First-principles data

We ran DFT-PBEsol on substitutional Sc on the Rh site at the 1/2⟨110⟩ 60° dislocation in Rh (Fm-3m) (1/2⟨110⟩(111) slip system, dislocation line along ⟨110⟩, one defect every 8.0 Å along the dislocation) and found that its bulk value of the shortest Sc bond length is 2.67 angstrom and its Löwdin charge of Sc in the bulk is 0.28 e.
When a single interstitial Sc atom in a-Al2O3 (charge state 0, averaged over the lowest-energy site in each cell) is calculated with DFT-r2SCAN (remark: this method missed its lab check; a learned potential made the glass; charge or spin leaves the guest in some cells), the shortest interatomic distance from Sc is 2.04 angstrom.